{"compound": "Ga3AlP2As2", "space_group": "No. 160", "system": "(11-20) plane strained biaxially by +2%", "method": "DFT (r2SCAN)", "remark": "doubtful", "mean electronic relative permittivity": 9.884, "long-wavelength refractive index (mean over directions)": 3.144}
{"compound": "tetragonal YC2", "space_group": "I4/mmm", "method": "SOGGA", "lowest optical phonon at the zone centre (negative if imaginary) [cm⁻¹]": 347.4}
{"compound": "AgHfNbO5", "space_group": "No. 15", "system": "constrained to the AgHfVO5 lattice", "method": "GW (G0W0@r2SCAN)", "calculated smallest direct gap [eV]": 3.790}
{"compound": "β-Nb2N", "space_group": "P-31m", "method": "DFT-PBEsol", "phonon-limited resistivity at 300 K [μΩ cm]": 26.1, "experiment": "Nb2N (phase not stated): resistivity 142 μΩ cm (293 K)"}